At the PBE0@PBE level, LiCl [Fm3̄m] (on the lattice of LiBr) shows a calculated E_gap of 7.54 eV. When unstrained LiCl (NaCl structure, Fm-3m) is measured, the band gap is 9.4 eV.
At the DFT-PBEsol level, SiO2 [P6222] (+2% uniaxial strain along [0001], other dimensions held) shows a calculated E_gap of 5.44 eV. As measured, unstrained SiO2 (phase not stated) has a band gap of 9.0 eV (indirect).
At the HSE06@PBE level, rhombohedral WS₂ shows a calculated E_gap of 1.37 eV. Measurements on it find an optical gap of 2.07 eV (3R).
According to HSEsol, ordered Hf₀.₂₅Ti₀.₇₅O₂ [C222] (+3% biaxial strain in the (100) plane) has a calculated E_gap of 3.72 eV.
At the rev-vdW-DF2 level, Ge₃Si₂C₃ [P3m1] shows a calculated E_gap of 0.00 eV.
At the SCAN level, TiMoVN₃ [Imm2] (at 3 GPa) shows a calculated E_gap of 0.00 eV.
At the hybrid DFT (HSE06) level, HfTiO4 [P-4m2] shows a calculated E_gap of 3.96 eV. Experiment gives HfTiO4 (orthorhombic, Pbcn) an optical gap of 3.42 eV (film, as deposited, indirect allowed transition, XPS Hf:Ti 0.48:0.52, optical absorption).
At the DFT (r2SCAN) level, Pt₆GeSi₂ [P6̄] (+3% biaxial strain in the (0001) plane, other dimensions held) shows a calculated E_gap of 0.00 eV.
At the revPBE level, Sc5AlN6 [P-6m2] shows a calculated E_gap of 0.84 eV.
According to DFT-PBEsol, MgGeO₂ [Pmn2₁] has a calculated E_gap of 1.02 eV.
At the DFT (LDA) level, Pb₂Si₃C₄Ge [R3m] shows a calculated E_gap of 0.00 eV.
At the DFT (r2SCAN) level, SrCaAsI [Pmm2] shows a calculated E_gap of 1.05 eV.
According to DFT-PBEsol, LiBaAs [P6̄m2] (-1.2% biaxial strain in the (0001) plane) has a calculated E_gap of 0.52 eV.
According to GW (G₀W₀@LDA), WMoS₃Se [P3m1] (+0.5% biaxial strain in the (0001) plane) (remark: doubtful) has a calculated E_gap of 1.14 eV.
According to DFT (r2SCAN), ordered SrGa₁.₅Al₂.₅ [P2] (at 3 GPa) has a calculated E_gap of 0.00 eV.
At the WC level, Pt2PdCoSi4 [Pm] shows a calculated E_gap of 0.00 eV.